* a-HfO2 surface covered with fluorine at 6.7 atoms/nm², reaction [C4H9S]* + Ru(tmm)(CO)3 → [C4H9S]Ru(tmm)(CO)2* + CO (Ru(tmm)(CO)3 = tricarbonyl(trimethylenemethane)ruthenium) at a full inhibitor layer of butanethiol (bound by BuSH + F* → C4H9S* + HF; 4.2 per nm²), less one molecule per cell,, 1.19 nm² supercell: r2SCAN+rVV10 (remark: not checked against measurements; one patch of a glass that a learned potential made; the slab has a lower form) reaction energy (from the separated reactants to the adsorbed products) 0.70 eV